Computed values

[GGA-PBE] hafnium zirconium niobium oxide (HfZrNb2O8) (P2/m), under uniaxial strain of -1.5% in the [010] direction: lattice parameter a = 6.208 Å, lattice parameter b = 3.515 Å, lattice parameter c = 6.229 Å, theoretical density = 7.543 g/cm3, nearest-neighbor distance averaged over all atoms = 2.171 Å, shortest Nb–neighbor distance in the first coordination shell = 2.163 Å
[GGA-PBE] cadmium zinc telluride (Cd2ZnTe3) (I-4m2), (001) plane strained biaxially by -3%: lattice parameter a = 4.420 Å, lattice parameter c = 20.10 Å, theoretical density = 5.690 g/cm3, nearest-neighbor distance averaged over all atoms = 2.749 Å, shortest Zn–neighbor distance in the first coordination shell = 2.676 Å, first-shell Zn bond distance (max.) = 2.676 Å
[r2SCAN+D3(BJ)] MoSSe (P-6m2), ordered, space group P-6m2, 35% unlike pairs: lattice parameter a = 3.233 Å, lattice parameter c = 25.33 Å, theoretical density = 5.993 g/cm3, nearest-neighbor distance averaged over all atoms = 2.455 Å
[GGA-PBEsol] yttrium scandium indium nitride (YSc2InN4) (Cm): lattice parameter a = 21.22 Å, lattice parameter b = 3.283 Å, lattice parameter c = 5.691 Å, theoretical density = 5.883 g/cm3, nearest-neighbor distance averaged over all atoms = 2.273 Å, lattice parameter β (conventional cell) = 95.14 degrees
[PBE+U] lithium thallium vanadium fluoride (Li2Tl3VF9) (Pmc2_1): lattice parameter a = 7.440 Å, lattice parameter b = 11.27 Å, lattice parameter c = 6.013 Å
[GGA-PBEsol] rhombohedral Sb (R-3m), +1% biaxial strain in the (0001) plane: lattice parameter a = 4.370 Å, lattice parameter c = 10.94 Å, theoretical density = 6.705 g/cm3, nearest-neighbor distance averaged over all atoms = 2.943 Å, shortest Sb–neighbor distance in the first coordination shell = 2.943 Å, first-shell Sb bond distance (max.) = 3.302 Å; vs experimental value: unstrained Sb (A7, R-3m): a = 4.308 Å (298 K, hexagonal axes); unstrained Sb (trigonal, R-3m): density 6.691 g/cm³ (single crystal, 298 K)
[GGA-PBEsol] titanium cobalt platinum silicide (Ti2CoPtSi2) (P2_1/m): lattice parameter a = 6.186 Å, lattice parameter b = 3.713 Å, lattice parameter c = 7.091 Å, theoretical density = 8.280 g/cm3, nearest-neighbor distance averaged over all atoms = 2.385 Å, lattice parameter β (conventional cell) = 90.85 degrees
[GGA-PBE] terbium iron phosphide (TbFeP2) (P4/nmm): lattice parameter a = 3.725 Å, lattice parameter c = 9.500 Å
[DFT-LDA] GeSc2SeTe3 (Imm2), under uniaxial strain of +3% in the [010] direction: lattice parameter a = 5.638 Å, lattice parameter b = 5.907 Å, lattice parameter c = 11.06 Å, theoretical density = 5.631 g/cm3, nearest-neighbor distance averaged over all atoms = 2.729 Å, shortest Ge–neighbor distance in the first coordination shell = 2.593 Å
[GGA-PBEsol] Pb2ZrTiO6 (Pmm2), -3% uniaxial strain along [010]: lattice parameter a = 4.015 Å, lattice parameter b = 7.702 Å, lattice parameter c = 4.389 Å, theoretical density = 7.947 g/cm3, nearest-neighbor distance averaged over all atoms = 2.026 Å, shortest Zr–neighbor distance in the first coordination shell = 1.960 Å
[GGA-PBEsol] ScAlN2 (P4/mmm): lattice parameter a = 3.035 Å, lattice parameter c = 4.311 Å, theoretical density = 4.180 g/cm3, nearest-neighbor distance averaged over all atoms = 2.146 Å, shortest Al–neighbor distance in the first coordination shell = 2.146 Å, first-shell Al bond distance (max.) = 2.155 Å
[GGA-PBE] gold gallium telluride (AuGaTe2) (P3m1): lattice parameter a = 4.528 Å, lattice parameter c = 7.250 Å, theoretical density = 6.733 g/cm3, nearest-neighbor distance averaged over all atoms = 2.708 Å
[rev-vdW-DF2] Ge2Ga2Te5 (P-3m1): lattice parameter a = 4.121 Å, lattice parameter c = 16.62 Å, theoretical density = 6.268 g/cm3, nearest-neighbor distance averaged over all atoms = 2.841 Å
[GGA-PBEsol] Hf2CN (R-3m): lattice parameter a = 3.219 Å, lattice parameter c = 15.77 Å, theoretical density = 13.49 g/cm3, nearest-neighbor distance averaged over all atoms = 2.271 Å, shortest N–neighbor distance in the first coordination shell = 2.285 Å, first-shell N bond distance (max.) = 2.285 Å
[GGA-PBEsol] Lu-Ir-Au-Ag compound Lu4IrAuAg2 (R-3m): lattice parameter a = 4.859 Å, lattice parameter c = 23.76 Å, theoretical density = 13.38 g/cm3, nearest-neighbor distance averaged over all atoms = 2.915 Å, shortest Ag–neighbor distance in the first coordination shell = 2.928 Å, first-shell Ag bond distance (max.) = 3.460 Å
[r²SCAN] Ni3PtGeSi3 (Pm): lattice parameter a = 5.271 Å, lattice parameter b = 3.436 Å, lattice parameter c = 5.776 Å, theoretical density = 8.382 g/cm3, nearest-neighbor distance averaged over all atoms = 2.306 Å, lattice parameter β (conventional cell) = 90.49 degrees